Simulation summary

WC run on Ta2Ru (I4/mmm, tetragonal) finished: formation energy per atom = -0.28 eV atom⁻¹
LDA run on SrAlInSnO6 (R3, rhombohedral) finished: effective mass of electrons = 0.35 m_0